Simulation summary

a-Al₀.₂₅Hf₀.₁₂₅O₀.₆₂₅, substitutional zirconium on the hafnium site (Zr_Hf), mean value for the sites sampled | HSE (remark: this method missed its lab check; a learned potential made the glass) | E_t − E_V, vertical transition -1 → 0: 3.89 eV | energy separation from the vertical -1 → 0 level up to the conduction band edge: 1.86 eV